Simulation summary

* TaPd2 (space group Cmcm), +1.6% biaxial strain in the (001) plane, other dimensions held: HSE06 hybrid DFT (remark: doubtful) density of states within about 0.2 eV of the Fermi level 0.325 states/eV per atom, energy relative to the unstrained cell 12.92 meV/atom, mean in-plane stress, positive in tension 7.890 GPa
* NaGaGeO4 (space group I-4): HSE06 hybrid DFT calculated band gap 5.23 eV